Simulation summary

a-(Al2O3)0.449(TiO2)0.551 by r²SCAN+rVV10 (remark: a learned potential made the glass) => electronic contribution to the dielectric constant 3.91, static dielectric constant (electronic + ionic) 16.8